Computed values

crystal & symmetry & method & remark & formation energy referenced to the R$\bar{3}$m phases of BaGa and SrGa [meV atom⁻¹] \\
\hline
Ba2SrGa3 & P-1 & SOGGA11 & doubtful & 2.529 \\